First-principles data

We ran evGW@r2SCAN on a Tl atom occupying an In lattice site (site 1 of 2) in monoclinic InVO4 in No. 12 (substituted fraction x = 1/4) and found that its calculated widest gap near the Fermi level is 5.230 eV and its calculated gap between filled and empty levels is 5.230 eV.
We ran hybrid DFT (HSE06) on a tetragonal Ti2GeO6(001) slab in No. 136 (17.6 Å thick layer) and found that its ionization potential is 6.9 eV.
We ran DFT (r2SCAN) on orthorhombic W3RhB3 in No. 63 and found that its density of states within about 0.4 eV of the Fermi level is 0.387 states/eV per atom.
When monoclinic InGa3P3Sb in No. 6 is calculated with DFT (r2SCAN), the volume is 24 Å³/atom.
When a Ru atom occupying an Ir lattice site (site 1 of 2) in tetragonal Ti2MnIr2NiAl2 in No. 115 (substituted fraction x = 1/8) is calculated with mBEEF (remark: doubtful: it includes the strain energy of another functional's geometry), the substitution energy is 0.8 eV.
When a neutral Si-on-Ni antisite (13-fold site) in Ni2Si in Pmmn (36-atom cell) is calculated with DFT-PBEsol, the density of states within about 0.4 eV of the Fermi level is 0.390 states/eV per atom.
We ran r2SCAN+D3(BJ) on a 2D slab of monoclinic Mo2SSe2Te in No. 8 (3L) (remark: doubtful) and found that its ionization potential is 4.5 eV.
When monoclinic Ti4MoBi in No. 12 is calculated with MACE-MPA-0 (machine-learned potential), the volume is 18 Å³/atom.